We ran hybrid DFT (HSE06) on S on O's site in MgO (space group Fm-3m) (charge +1, spin 1/2, about D2h symmetry, nucleus: Mg with 5 O at 1.95 to 2.14 Å and 1 S at 2.31 Å, 2.31 Å from the atom with the most spin, mean of 2 alike) and found that its ²⁵Mg nuclear quadrupole coupling constant is -7.52 MHz, its nuclear quadrupole coupling asymmetry η is 0.04, its atomic spin population (Voronoi partitioning) is -0.003 electrons, its l = 0 projected spin population in the atom's PAW sphere is -0.001 electrons and its site-projected net spin of p character (PAW sphere) is -0.001 electrons.